Task: estimate the DFT (r2SCAN) result for MnPdCo3Ni3 (Amm2, #38).
Answer: electronic density of states near the Fermi level (within about 0.2 eV) 0.748 states/eV per atom, spin polarisation near the Fermi level -62.12 % and max. atomic spin moment ms 3.490 Bohr magnetons

Q: What does SCAN give for Rb2Sc2Bi2Se (I4/mmm, #139)?
A: The electronic density of states near the Fermi level (within about 0.2 eV) is 0.221 states/eV per atom.

Q: What does vdW-DF-C09 give for Ba2IrPtIn4 (Amm2, #38) (remark: doubtful)?
A: The electronic density of states near the Fermi level (within about 0.2 eV) is 0.426 states/eV per atom.

Q: What does DFT-PBEsol give for Nb3Ni4 (I4/mmm, #139) ((110)-plane biaxial strain: +1.5%, cell clamped out of plane)?
A: The electronic density of states near the Fermi level (within about 0.2 eV) is 0.707 states/eV per atom, the energy relative to the unstrained structure is 8.337 meV atom⁻¹ and the mean in-plane stress (negative in compression) is 6.970 GPa.